Simulation summary

According to r²SCAN, Ag2Ga5 (R-3m) has an imaginary part of the dielectric constant due to interband transitions at 3 eV of 7.7 and an imaginary part of the dielectric constant due to interband transitions at 5 eV of 2.0.

According to r²SCAN, Ta2GeC (P63/mmc) has a modulus of elasticity in shear of 114 GPa, a Young's modulus (Y) of 293 GPa, a Poisson's ratio of 0.28, a ρ_calc of 13.1 g/cm³, a B of 225 GPa and an A^U of 1.1.

According to r²SCAN, Zr12ZnIn3 (P4/mmm) has a real part of the relative permittivity at 633 nm of -3.5 and an imaginary permittivity ε″ at 633 nm of 22.

According to r²SCAN, Pd5PtCu6 (C2/m) has a 4d orbital population per Pd atom (occupied states) of 9.4, a palladium 4d band centre (filled states only, Fermi level at zero) of -2.87 eV, a 5d orbital population per Pt atom (occupied states) of 9.1, a platinum 5d band centre (filled states only, Fermi level at zero) of -3.19 eV, a 3d orbital population per Cu atom (occupied states) of 9.8 and a copper 3d band centre (filled states only, Fermi level at zero) of -2.26 eV.

According to r²SCAN, Pd4Pt2Zn (C2/m) has a 4d orbital population per Pd atom (occupied states) of 9.3, a palladium 4d band centre (filled states only, Fermi level at zero) of -2.66 eV, a 5d orbital population per Pt atom (occupied states) of 9.0, a platinum 5d band centre (filled states only, Fermi level at zero) of -3.05 eV, a 3d orbital population per Zn atom (occupied states) of 10 and a zinc 3d band centre (filled states only, Fermi level at zero) of -6.95 eV.

According to r2SCAN+rVV10, K2LaSmSe4 (P2/m) has an electron effective mass m* of 0.62 m_0.

According to r²SCAN, Sr2SnF8 (C2/m) has a modulus of elasticity in shear of 20.2 GPa, a Young's modulus (Y) of 54.4 GPa, a Poisson's ratio of 0.35, a ρ_calc of 4.27 g/cm³, a B of 59.8 GPa and an A^U of 11.

At the r²SCAN level, NbRuB (P-62m) shows an average volume per atom of 12.2 Å³ per atom.

At the r²SCAN level, TaMn (Pm-3m) shows a 5d orbital population per Ta atom (occupied states) of 4.0, a tantalum 5d band centre (filled states only, Fermi level at zero) of -2.82 eV, a 3d orbital population per Mn atom (occupied states) of 6.0 and a manganese 3d band centre (filled states only, Fermi level at zero) of -1.90 eV.

At the r²SCAN level, YSc3Zn2 (Pmc2_1) shows a NN Sc–Zn separation of 2.70 Å and a NN Y–Zn separation of 2.95 Å.

At the r²SCAN level, ZrNiPtZn (I-4m2) shows an average volume per atom of 15.2 Å³ per atom.

According to r2SCAN+rVV10 shifted to the HSE06 gap, CsCa2Br5 (Immm) has a long-wavelength refractive index of 1.80, an ε∞ of 3.23, a RI at 589 nm of 1.83, an optical anisotropy Δn in the long-wavelength limit of 0.021, a birefringence Δn at 589 nm of 0.024 and a V-number of 36.

According to r²SCAN, NaCuSc2Se4 (Cmcm) has a magnitude of e²qQ/h at the Cu site of 14.6 MHz, a highest Cu NQR frequency of 7.77 MHz, an EFG Vzz (Sc) of 0.59 ×10²¹ V/m², a (Vxx − Vyy)/Vzz at the Sc site of 0.72, a magnitude of e²qQ/h at the Sc site of 3.14 MHz and a highest Sc NQR frequency of 0.637 MHz.

At the r2SCAN+rVV10 level, C6H3F3 (C2/c) shows a C46 of -2.3 GPa.

At the r²SCAN level, Ti3GeCN (P-3m1) shows a ρλ along the worst axis of 31.3 ×10⁻¹⁶ Ω m².

According to r2SCAN+rVV10, C9H8N2S (P43) has an ab-plane effective electron mass of 21 m_0 and an electron effective mass along c of 3.1 m_0.

At the r2SCAN+rVV10 level, Cs2TlCd2Br7 (I4/mmm) shows an electron effective mass m* of 0.40 m_0.

At the r²SCAN level, Sc4RuAl3 (P4/mmm) shows an average volume per atom of 18.5 Å³ per atom.

At the HSE level, CeAcVN4 (Cmcm) shows a bandgap calculated with spin–orbit coupling (SOC) of 0.00 eV.

According to r²SCAN, KAu4Sn6 (Fddd) has a formation energy from the elements of -0.21 eV per atom.

According to r²SCAN, Cs3Ac(PO4)2 (P2_1/m) has a 5p orbital population per Cs atom (occupied states) of 5.9, an occupied Cs 5p band center relative to the valence band maximum of -6.60 eV, a 6d orbital population per Ac atom (occupied states) of 1.1, an occupied Ac 6d band center relative to the valence band maximum of -3.43 eV, a 5f orbital population per Ac atom (occupied states) of 0.4 and an occupied Ac 5f band center relative to the valence band maximum of -2.71 eV.

At the r²SCAN level, Ca2LaIr (Pnma) shows an optical reflectivity R at 450 nm of 47 %, an optical reflectivity R at 550 nm of 50 %, an optical reflectivity R at 633 nm of 53 % and an optical reflectivity R at 650 nm of 54 %.

At the r²SCAN level, BaGaSn2 (P21/m) shows a magnitude of e²qQ/h at the Ga site of 16.8 MHz and a highest Ga NQR frequency of 8.38 MHz.

According to r2SCAN+U, NiGa2GeO6 (C2/c) has a NN Ga–O separation of 1.81 Å, a NN Ge–O separation of 1.85 Å and a NN Ni–O separation of 2.02 Å.

According to r²SCAN, RuTeSe (P21/c) has an energy above the convex hull of 22 meV atom⁻¹, an E_coh per atom of 4.14 eV per atom, a ρ_calc of 8.21 g/cm³ and a heat of formation with spin-orbit effects included of -0.433 eV per atom.

According to r²SCAN, CaO (P6_3/mmc) has a 2p orbital population per O atom (occupied states) of 5.4 and an occupied O 2p band center relative to the valence band maximum of -1.25 eV.

At the r²SCAN level, Y6GaAl2 (Immm) shows a shortest Al–Al bond length of 2.56 Å, a NN Y–Al separation of 2.94 Å and a NN Y–Ga separation of 3.12 Å.

According to r2SCAN shifted to the HSE06 gap, Ca3Al2N4 (P2_1/c) has a long-wavelength refractive index of 2.20, an ε∞ of 4.84, a RI at 589 nm of 2.29, an optical anisotropy Δn in the long-wavelength limit of 0.040, a birefringence Δn at 589 nm of 0.053 and a V-number of 17.

At the r²SCAN level, Y7Pd2Zn (P4/mbm) shows an average partial charge on yttrium by Bader partitioning of 0.99 e, an average partial charge on palladium by Bader partitioning of -2.38 e and an average partial charge on zinc by Bader partitioning of -2.16 e.

At the r2SCAN+rVV10 shifted to the HSE06 gap level, LiSrGdTe3 (Cmcm) shows a refractive index n along [100] at λ = 589 nm of 3.23, an index of refraction for b-polarized light (589 nm) of 3.00 and a refractive index n in the crystallographic c direction at λ = 589 nm of 3.01.

At the r²SCAN level, Cu5InSi (P4/mmm) shows an optical reflectivity R at 450 nm of 53 %, an optical reflectivity R at 550 nm of 53 %, an optical reflectivity R at 633 nm of 74 % and an optical reflectivity R at 650 nm of 75 %.

At the r²SCAN level, LaNb6Sn6 (P6/mmm) shows an average volume per atom of 21.8 Å³ per atom.